Calculated properties

r2SCANh run on BaPb2WO6 in R3 finished: magnetic moment = 0.00 μB per atom
DFT-r2SCAN run on LiPdS in P4/nmm finished: magnetic moment = 0.33 μB per atom
DFT-PBE run on Rb2Tl(BF4)3 in Imm2 finished: magnetic moment = 0.00 μB per atom
DFT-r2SCAN run on CsK2FeH6 in I4/mmm finished: magnetic moment = 0.00 μB per atom
DFT-PBE run on Li6NH3 in Pm-3n finished: magnetic moment = 0.00 μB per atom
DFT-r2SCAN run on Mn(OH)3·H2O in Pc finished: magnetic moment = 0.00 μB per atom
r2SCAN+rVV10 run on HgAu2S2 in P4_1 finished: magnetic moment = 0.00 μB per atom
DFT-r2SCAN run on Li2OsO3 in C2/m finished: magnetic moment = 0.00 μB per atom
DFT-r2SCAN run on LaPt3Ge2 in P6/mmm finished: magnetic moment = 0.00 μB per atom
DFT-PBE run on MgZrGe in I4/mmm finished: magnetic moment = 0.00 μB per atom
r2SCAN+rVV10 run on K3Li2Be6F17 in R-3 finished: magnetic moment = 0.00 μB per atom
DFT-r2SCAN run on Cs2EuF6 in I4/mmm finished: magnetic moment = 0.56 μB per atom